Simulation summary

DFT (r2SCAN) predicts that ZrYP2 (R-3m) has a mean interband ε2 from 800 to 2500 nm of 6.4.
DFT (r2SCAN) predicts that ZnRu2La3 (P4/mmm) has a mean interband ε2 from 800 to 2500 nm of 33.
DFT (r2SCAN) predicts that InTi4AsN2 (P-6m2) has a mean interband ε2 from 800 to 2500 nm of 37.
r²SCAN+rVV10 predicts that La4Sb2PSe (P2/m) has a mean interband ε2 from 800 to 2500 nm of 1.8.
DFT (r2SCAN) gives Ca4AsP2 (I-42d) a mean interband ε2 from 800 to 2500 nm of 9.1.
DFT (r2SCAN) predicts that CuPt2La (R-3m) has a mean interband ε2 from 800 to 2500 nm of 31.
DFT (r2SCAN) gives BiGaSc2 (Cmcm) a mean interband ε2 from 800 to 2500 nm of 21.
DFT (r2SCAN) predicts that PtIr2 (I4/mmm) has a mean interband ε2 from 800 to 2500 nm of 86.
DFT (r2SCAN) predicts that CoFeHf2 (P4/mmm) has a mean interband ε2 from 800 to 2500 nm of 16.
DFT (r2SCAN) predicts that LaPt5Si2 (Immm) has a mean interband ε2 from 800 to 2500 nm of 36.
DFT (r2SCAN) gives Ti5Zn2C3 (R-3m) a mean interband ε2 from 800 to 2500 nm of 33.
DFT (r2SCAN) gives VPtS2 (P63/mmc) a mean interband ε2 from 800 to 2500 nm of 15.